DFT results

With HISS, we obtain for Sb at the Te position in SrCuTeF [No. 129] (1 in 8) (remark: doubtful) a net magnetic moment of the simulation cell (spin only) of 1 Bohr magnetons.

Calculations on a neutral Pd vacancy in Pd$_2$OCl$_2$ (palladium(II) oxychloride) [No. 141] (30-atom cell) with rev-vdW-DF2 (remark: doubtful: the moment doesn't fit the electron count, so bands are partly filled on this k-mesh) yield a net magnetic moment of the simulation cell (spin only) of 1.781 Bohr magnetons and a highest spin magnetic moment among all atomic sites of 0.325 Bohr magnetons.

With rVV10, we obtain for Al(Mn) in K2MnH6 [Fm-3m] (site fraction 1/4) a net magnetic moment of the simulation cell (spin only) of 10 Bohr magnetons and a highest spin magnetic moment among all atomic sites of 3.015 Bohr magnetons.

With r2SCAN+rVV10, we obtain for Pd substituting for Co in Be4CoAl [F-43m] (1 in 8) a net magnetic moment of the simulation cell (spin only) of 1 Bohr magnetons and a highest spin magnetic moment among all atomic sites of 0.165 Bohr magnetons.

With mBJ, we obtain for a neutral F vacancy in CaMgPO4F [C2/c] (32-atom cell) a net magnetic moment of the simulation cell (spin only) of 1 Bohr magnetons and a highest spin magnetic moment among all atomic sites of 0.051 Bohr magnetons.

With r2SCAN+D3(BJ), we obtain for As at the Se position in BaAl$_2$S$_2$Se$_2$ [No. 66] (6.25% As) a net magnetic moment of the simulation cell (spin only) of 1 Bohr magnetons and a highest spin magnetic moment among all atomic sites of 0.416 Bohr magnetons.

With DFT (r2SCAN), we obtain for Cl at the Te position in stannite Cu$_2$HgSiTe$_4$ (1 in 16) a net magnetic moment of the simulation cell (spin only) of 1 Bohr magnetons and a highest spin magnetic moment among all atomic sites of 0.288 Bohr magnetons.

With DFT (PBEsol), we obtain for a neutral Bi vacancy (site 1 of 2) in SrBi$_2$SnO$_6$ [No. 146] (30-atom cell) (remark: doubtful: two programs disagree under PBEsol) a net magnetic moment of the simulation cell (spin only) of 1.001 Bohr magnetons.

With PBEsol+D3, we obtain for Si at the P position in Ba$_2$AuP [No. 160] (1 in 7) a net magnetic moment of the simulation cell (spin only) of 1 Bohr magnetons and a highest spin magnetic moment among all atomic sites of 0.314 Bohr magnetons.

With DFT (r2SCAN), we obtain for a neutral B vacancy in Al$_3$BP$_2$As$_2$ [No. 25] (72-atom cell) (remark: doubtful) a net magnetic moment of the simulation cell (spin only) of 0.197 Bohr magnetons and a highest spin magnetic moment among all atomic sites of 0.020 Bohr magnetons.

Calculations on a neutral Sb antisite on the Se site in CrSbSe [No. 198] (24-atom cell) with DFT (r2SCAN) (remark: doubtful: the moment doesn't fit the electron count, so bands are partly filled on this k-mesh) yield a net magnetic moment of the simulation cell (spin only) of 24.24 Bohr magnetons and a highest spin magnetic moment among all atomic sites of 3.202 Bohr magnetons.

Calculations on Mn at the Ni position in wolframite-type nickel molybdate [No. 13] (1 in 4) with r2SCAN+rVV10 (remark: not the ground state) yield a net magnetic moment of the simulation cell (spin only) of 11 Bohr magnetons and a highest spin magnetic moment among all atomic sites of 4.082 Bohr magnetons.

Calculations on a neutral native B interstitial in Ga$_3$Al$_4$BN$_8$ [No. 8] (48-atom cell) with DFT (r2SCAN) yield a net magnetic moment of the simulation cell (spin only) of 1 Bohr magnetons and a highest spin magnetic moment among all atomic sites of 0.200 Bohr magnetons.

With PBEsol+SOC, we obtain for Bi at the Mg position in MgO$_2$ (magnesium peroxide) [No. 205] (1 in 16) a net magnetic moment of the simulation cell (spin only) of 0.999 Bohr magnetons, a highest spin magnetic moment among all atomic sites of 0.388 Bohr magnetons and a maximum magnitude of the site-projected orbital moment of 0.000 Bohr magnetons.

Calculations on Na at the Ga position in GaSb (gallium antimonide) (1 in 16) with hybrid DFT (HSE06) (remark: doubtful) yield a net magnetic moment of the simulation cell (spin only) of 0.250 Bohr magnetons and a highest spin magnetic moment among all atomic sites of 0.026 Bohr magnetons.

Calculations on a neutral F vacancy (5-fold site) in Rb$_2$CrF$_5$ [No. 123] (32-atom cell) with r2SCAN+rVV10 yield a net magnetic moment of the simulation cell (spin only) of 1 Bohr magnetons and a highest spin magnetic moment among all atomic sites of 3.055 Bohr magnetons.

Calculations on a P-on-S substitution (site 2 of 3) in K3HWOS4 [Pmn2_1] (site fraction 1/16) with DFT (PBEsol) yield a net magnetic moment of the simulation cell (spin only) of 1 Bohr magnetons.

Calculations on a neutral interstitial H atom in MnBi$_2$Se$_4$ [No. 141] (28-atom cell) with DFT-LDA yield a net magnetic moment of the simulation cell (spin only) of 1 Bohr magnetons and a highest spin magnetic moment among all atomic sites of 4.418 Bohr magnetons.

Calculations on Sb at the Ge position in YMnGeO$_5$ [No. 2] (1 in 4) with SOGGA11 yield a net magnetic moment of the simulation cell (spin only) of 1 Bohr magnetons and a highest spin magnetic moment among all atomic sites of 4.443 Bohr magnetons.

With WC, we obtain for S at the Br position (site 1 of 2) in CsYIn$_2$Br$_6$ [No. 146] (1 in 18) a net magnetic moment of the simulation cell (spin only) of 0.998 Bohr magnetons and a highest spin magnetic moment among all atomic sites of 0.342 Bohr magnetons.

With r2SCAN+rVV10, we obtain for Cr at the Y position in YNiO$_3$ (yttrium nickelate) [No. 62] (1 in 8) a net magnetic moment of the simulation cell (spin only) of 11 Bohr magnetons and a highest spin magnetic moment among all atomic sites of 2.482 Bohr magnetons.

Calculations on Cd at the In position in MgInVO$_4$ [No. 74] (1 in 4) with hybrid DFT (HSE06) yield a net magnetic moment of the simulation cell (spin only) of 7 Bohr magnetons and a highest spin magnetic moment among all atomic sites of 1.661 Bohr magnetons.

Calculations on Ru at the W position in tetragonal tungsten trioxide [No. 130] (1 in 8) with DFT (r2SCAN) (remark: doubtful: the moment doesn't fit the electron count, so bands are partly filled on this k-mesh) yield a net magnetic moment of the simulation cell (spin only) of 1.778 Bohr magnetons and a highest spin magnetic moment among all atomic sites of 0.788 Bohr magnetons.

Calculations on a neutral N vacancy (site 3 of 5) in InGa$_3$AlN$_5$ [No. 160] (40-atom cell) with DFT (PBEsol) (remark: doubtful) yield a net magnetic moment of the simulation cell (spin only) of 0.250 Bohr magnetons and a highest spin magnetic moment among all atomic sites of 0.015 Bohr magnetons.

Calculations on a neutral I vacancy (site 1 of 3) in CsTaI$_6$ [No. 15] (32-atom cell) with DFT (r2SCAN) yield a net magnetic moment of the simulation cell (spin only) of 1 Bohr magnetons and a highest spin magnetic moment among all atomic sites of 0.660 Bohr magnetons.

Calculations on Pd at the Al position in zinc blende aluminum phosphide [No. 216] (1 in 27) with DFT (r2SCAN) (remark: doubtful: the moment doesn't fit the electron count, so bands are partly filled on this k-mesh) yield a net magnetic moment of the simulation cell (spin only) of 1.25 Bohr magnetons and a highest spin magnetic moment among all atomic sites of 0.314 Bohr magnetons.

With r2SCAN+rVV10, we obtain for Ir substituting for Pt in Fe2Pt [Fd-3m] (1 in 8) (remark: doubtful) a net magnetic moment of the simulation cell (spin only) of 48.29 Bohr magnetons.

Calculations on Si at the N position in Hf$_2$N$_2$Se [No. 194] (1 in 16) with PBE0-1/3 yield a net magnetic moment of the simulation cell (spin only) of 1 Bohr magnetons and a highest spin magnetic moment among all atomic sites of 0.170 Bohr magnetons.

Calculations on Co at the Mg position in post-perovskite magnesium metagermanate (1 in 6) with DFT (PBEsol) yield a net magnetic moment of the simulation cell (spin only) of 3 Bohr magnetons and a highest spin magnetic moment among all atomic sites of 2.471 Bohr magnetons.

With r2SCAN+rVV10, we obtain for Pb at the Tl position in HCuTlSeO$_5$ [No. 11] (1 in 4) (remark: not the ground state) a net magnetic moment of the simulation cell (spin only) of 3 Bohr magnetons and a highest spin magnetic moment among all atomic sites of 0.633 Bohr magnetons.

With DFT (PBEsol), we obtain for Na at the Nb position in ilmenite lithium niobate (1 in 8) a net magnetic moment of the simulation cell (spin only) of 4 Bohr magnetons and a highest spin magnetic moment among all atomic sites of 0.696 Bohr magnetons.

With DFT-LDA, we obtain for Ir at the Si position (site 5 of 5) in SiC (silicon carbide) [No. 156] (1 in 20) (remark: doubtful) a net magnetic moment of the simulation cell (spin only) of 0.160 Bohr magnetons and a highest spin magnetic moment among all atomic sites of 0.058 Bohr magnetons.